Simulation summary

r²SCAN gives Ca9In3O2 (C2/m) an electronic DOS at the Fermi energy of 0.32 per eV per atom.
r²SCAN gives Sr4Rh (Fdd2) an electronic DOS at the Fermi energy of 0.62 per eV per atom.
r²SCAN predicts that NbV₂Ga₂ (P4/mbm) has an electronic DOS at the Fermi energy of 0.44 per eV per atom.
r²SCAN predicts that Pt₁₃B₂ (P1̄) has an electronic DOS at the Fermi energy of 0.57 per eV per atom.